## YOI in P4/nmm
PBE0@PBE results
theoretical smallest direct gap: 5.487 eV

## ordered Cd0.4Zn0.6S in Cm, No. 8, neutral Cd self-interstitial (Cd_{i}), relative to the pure elements, supercell of 30 atoms
MACE-MPA-0+D3(BJ) (machine-learned potential) results
defect formation enthalpy ΔH_f: 2.6 eV